When BaSrCu6Si2 (P-4m2) (1 + 1 superlattice) is calculated with HSE06, the formation energy per atom is -0.2 eV per atom.

We ran PBEsol on rhombohedral Ca2SiGeO6 (R-3m, rhombohedral) ((2,2) superlattice) and found that its formation energy per atom is -2.7 eV per atom.